Simulation summary

compound	symmetry	case	theory	remark	result
MoVS2Se2	P3m1	neutral Mo-on-Se antisite (next to 3 V), 24-atom cell, from the pure elements	DFT-LDA	doubtful: it includes the strain energy of another functional's geometry	E_f 3.04 eV
InGaTeSe	Ima2	-	r2SCAN meta-GGA	-	volume 28.6 Å³/atom
PtNiGe2	Pmc2_1	(010) slab, 11.9 Å film	DFT (PBEsol)	-	workfunction 4.79 eV
W2Mo2S7Se	P3m1	-	HSE06@PBE	-	theoretical maximum gap around the Fermi energy 1.298 eV; theoretical ε(lowest unoccupied) − ε(highest occupied) 1.298 eV